{"compound": "(101) surface of α-cristobalite SiO2 with 4.9 NH2 groups per nm²", "system": "band of the symmetric N-H stretch of weakly hydrogen-bonded NH2 bonded to Si (the higher in wavenumber of 2 such; 4 modes per cell), simulation cell of 1.6 nm²", "method": "PBEsol", "remark": "such values missed their lab check in r2SCAN+rVV10; one of several forms of this termination", "intensity-weighted centroid of the harmonic frequencies [1/cm]": 3286}